| Compound | Space group | System | Theory | Remark | Work function Φ [eV] |
|---|---|---|---|---|---|
| V2WGe6 | C222 | (001) surface, 19.9 Å film | LDA | - | 4.6 |
| Zr2Ti2NbN5 | C2/m, No. 12 | (100)-oriented surface, 4.5 Å film | PBEsol | - | 3.7 |
| HfSeTe | - | As at the Te position (As_Te) in a sheet, 25% As | WC | doubtful | 5.4 |
| SrCuNiAs2 | I-4m2, No. 119 | (100)-oriented surface, 8.3 Å film | LDA | - | 4.0 |
| Ta2MoCo | Fm-3m | (110) surface, 8.9 Å film | PBE | - | 4.6 |
| gamma''-iron mononitride | - | (110)-oriented surface, 22.1 Å film | RPBE | doubtful | 4.5 |
| VCoAg | Imm2, No. 44 | (100)-oriented surface, 6.0 Å film | PBE | doubtful | 4.2 |
| nickel (Ni) | - | (0001)-oriented film, about 8 Å thick, with Cu for the outermost Ni | PBE | - | 5.0 |
| ZrSnS2Se2 | P2/m, No. 10 | free-standing 2D crystal, 1 layer | LDA | - | 6.3 |
| marcasite FeTe2 | Pnnm | (110) surface, 11.9 Å film | PBE | doubtful | 4.7 |
| tantalum(III) nitride (TaN) | - | (11-20)-oriented film, about 10 Å thick | SCAN | - | 4.6 |
| CoAg | P63/mmc, No. 194 | (10-10)-oriented surface, 4.6 Å film | PBEsol | - | 4.8 |
| CoTe | P63/mmc | (10-10) surface, 6.7 Å film | PBEsol | - | 4.7 |
| PdSe | P63/mmc | (10-10) surface, 13.3 Å film | PW91 | - | 5.2 |
| VNbO4 | P-421m, No. 113 | (100)-oriented surface, 9.4 Å film | PBEsol | - | 5.3 |
| Co2NiSi6 | P-3m1, No. 164 | (11-20)-oriented surface, 7.5 Å film | PBE | - | 5.0 |
| marcasite chromium diantimonide | - | (001)-oriented surface, 7.9 Å film | PBEsol | - | 4.3 |
| Re3Co | - | (10-10) film, about 9 Å thick, with Mo for the outermost Re | r2SCAN | - | 4.2 |
| antimony arsenide (SbAs) | R3m, No. 160 | (11-20)-oriented surface, 18.3 Å film | PBEsol | - | 4.5 |
| Te11Se | C2, No. 5 | (001)-oriented surface, 17.7 Å film | LDA | - | 5.0 |
| Pt3Au2Cu | C2/m | (100) surface, 8.5 Å film | PBEsol | - | 5.4 |
| LuRuB4 | Pbam, No. 55 | (010)-oriented surface, 11.4 Å film | PBE | - | 4.5 |
| 3R-MoSSe | - | free-standing 2D crystal, 4 layers | r2SCAN+rVV10 | doubtful | 5.9 |
| ZrTiP2Cl2 | Pmm2, No. 25 | free-standing 2D crystal, 1 layer | LDA | doubtful | 5.8 |
| TiNbAlC | P-3m1, No. 164 | (11-20)-oriented surface, 4.6 Å film | r2SCAN | - | 3.7 |
| ThNi | - | (100)-oriented film, about 14 Å thick, with La for the outermost Th | r2SCAN | - | 2.3 |
| CoPd | Pmmm | (110) surface, 6.4 Å film | r2SCAN | - | 4.9 |
| MoGeSi | I4mm, No. 107 | (110)-oriented surface, 9.3 Å film | PBE | - | 4.3 |
| Ti3Pd5 | P4/mmm, No. 123 | (110)-oriented surface, 7.0 Å film | PBE | - | 4.4 |
| elemental tin (Sn) | - | (111)-oriented film, about 8 Å thick, with Sb for the outermost Sn | LDA | - | 4.8 |
| ordered Ta0.5Nb0.5C | P-6m2, No. 187 | (11-20)-oriented surface, 9.2 Å film | PBE | - | 4.0 |
| Co3Mn | Pm-3m | (111) surface, 3.9 Å film | RPBE | doubtful | 5.0 |